Crystal & Symmetry & Method & Formation energy referenced to the Amm2 phases of Ga4P3As and Ga4N3As [meV atom⁻¹] \\
\hline
Ga4P2NAs & Ima2 & MACE-MPA-0 (machine-learned potential) & 72.71 \\